Computed values

* α-cristobalite SiO2(101) with 4.9 single silanols per nm², O atom (in C4H13N2OSn; bonded to H and Sn; accepting an H bond from O, donating an H bond to O) of the adsorbed product of the step O-Sn(NMe2)3* + H2O → O-Sn(NMe2)2(OH)* + HNMe2 (earlier: Sn(NMe2)4 binds at O-H and loses NMe2 as HNMe2), coverage 0.61 per nm²: PBEsol ΔSCF on r²SCAN+rVV10 geometries (remark: its lab check passed, but had no case like this; the product may have lower forms) core-level O 1s binding energy (from the vacuum level of the adsorbate-free surface, calibrated to one measured line) 537.72 eV, core-level O 1s binding-energy shift (relative to the substrate's own line) -0.22 eV